Computed values

crystal, space group, system, functional, remark, substitution energy [eV]
cadmium indium selenide (CdIn2Se4), "Fmm2, No. 42", "substitutional Pb impurity at the In site (site 2 of 2), sublattice concentration 1/8", vdW-DF3-opt1, doubtful: it includes the strain energy of another functional's geometry, 1.19